Computed values

Compound  System  Theory  Remark  sum of the two in-plane components of the infrared intensity per cell [km/mol]
hydroxylated (101) face of α-cristobalite SiO₂ with 4.9 OH nm⁻² present as single silanols  band of the O-H stretch of hydrogen-bonded OH bonded to Si (one mode per cell) at the reacting site after the step Hf-O-H* + SiMe3(NMe2) → Hf-O-SiMe3* + HNMe2 (earlier: HfCl4 binds at O-H and loses Cl as HCl, then H2O replaces the grafted group's Cl with OH, releasing HCl (three times)), simulation cell of 1.6 nm²  PBEsol  not checked against measurements; another conformer than in r2SCAN+rVV10; a dipole slope is far from the other methods'; the product may have lower forms; rough, from few k-points  1400